According to r2SCAN, Na2HgO2 (I4/mmm) has a Na root mean square displacement (1D RMSD) at 0 K of 0.063 Å, a Hg root mean square displacement (1D RMSD) at 0 K of 0.036 Å and an O root mean square displacement (1D RMSD) at 0 K of 0.063 Å.
According to r2SCAN, CaTeO3 (P21, monoclinic) has a Ca root mean square displacement (1D RMSD) at 0 K of 0.050 Å, a Te root mean square displacement (1D RMSD) at 0 K of 0.038 Å and an O root mean square displacement (1D RMSD) at 0 K of 0.066 Å.
At the r2SCAN level, VS (P63/mmc) shows a V root mean square displacement (1D RMSD) at 0 K of 0.043 Å and a S root mean square displacement (1D RMSD) at 0 K of 0.046 Å.
According to r2SCAN, LaAl(PO4)2 (P-3, trigonal) has a La root mean square displacement (1D RMSD) at 0 K of 0.038 Å, an Al root mean square displacement (1D RMSD) at 0 K of 0.043 Å, a P root mean square displacement (1D RMSD) at 0 K of 0.038 Å and an O root mean square displacement (1D RMSD) at 0 K of 0.057 Å.
At the r2SCAN level, A15 Mo3Ge (Pm-3n, cubic) shows a Mo root mean square displacement (1D RMSD) at 0 K of 0.031 Å and a Ge root mean square displacement (1D RMSD) at 0 K of 0.036 Å.
According to r2SCAN, Cu2GeSe3 (Cc, monoclinic) has a Cu root mean square displacement (1D RMSD) at 0 K of 0.053 Å, a Ge root mean square displacement (1D RMSD) at 0 K of 0.042 Å and a Se root mean square displacement (1D RMSD) at 0 K of 0.043 Å.
At the r2SCAN level, LaY3S6 (P21/m) shows a La root mean square displacement (1D RMSD) at 0 K of 0.036 Å, an Y root mean square displacement (1D RMSD) at 0 K of 0.040 Å and a S root mean square displacement (1D RMSD) at 0 K of 0.051 Å.
According to r2SCAN, Pb2YSbO6 (C2/c, monoclinic) has a Pb root mean square displacement (1D RMSD) at 0 K of 0.036 Å, an Y root mean square displacement (1D RMSD) at 0 K of 0.035 Å, a Sb root mean square displacement (1D RMSD) at 0 K of 0.029 Å and an O root mean square displacement (1D RMSD) at 0 K of 0.062 Å.
At the r2SCAN level, Sc6TeO12 (R-3, rhombohedral) shows a Sc root mean square displacement (1D RMSD) at 0 K of 0.041 Å, a Te root mean square displacement (1D RMSD) at 0 K of 0.027 Å and an O root mean square displacement (1D RMSD) at 0 K of 0.054 Å.
At the r2SCAN+rVV10 level, Rb2LuScS4 (P-3m1, trigonal) shows a Rb root mean square displacement (1D RMSD) at 0 K of 0.049 Å, a Lu root mean square displacement (1D RMSD) at 0 K of 0.033 Å, a Sc root mean square displacement (1D RMSD) at 0 K of 0.048 Å and a S root mean square displacement (1D RMSD) at 0 K of 0.051 Å.
According to r2SCAN, CuIn3P2S2 (P-4m2, tetragonal) has a Cu root mean square displacement (1D RMSD) at 0 K of 0.057 Å, an In root mean square displacement (1D RMSD) at 0 K of 0.041 Å, a P root mean square displacement (1D RMSD) at 0 K of 0.049 Å and a S root mean square displacement (1D RMSD) at 0 K of 0.051 Å.
According to r2SCAN, Tl2Cu2NpS4 (C2/m, monoclinic) has a Tl root mean square displacement (1D RMSD) at 0 K of 0.048 Å, a Cu root mean square displacement (1D RMSD) at 0 K of 0.053 Å, a Np root mean square displacement (1D RMSD) at 0 K of 0.031 Å and a S root mean square displacement (1D RMSD) at 0 K of 0.053 Å.